With HSE, we obtain for an iron atom occupying a lanthanum lattice site (FeLa) in A-type La2O3 (charge 0, spin 5/2, about C3v symmetry, nucleus: La with 7 O at 2.33 to 2.74 Å, 3.36 Å from the atom with the most spin, mean of 3 alike) (remark: hardly checked against measurements for such a metal; the isotropic part lacks core polarization) an isotropic HFCC for lanthanum-139 of 5.65 MHz and a lanthanum-139 axial hyperfine parameter b (with A∥ = a + 2b) of 0.68 MHz.